- OsI2F2 (Cmmm, No. 65): r2SCAN+rVV10 average Bader charge of Os 1.25 e, average Bader charge of I 0.02 e, average Bader charge of F -0.65 e
- C16H11NO2 (P-1, No. 2): r2SCAN+rVV10 average Bader charge of C 0.15 e, average Bader charge of H 0.13 e, average Bader charge of O -1.24 e, average Bader charge of N -1.34 e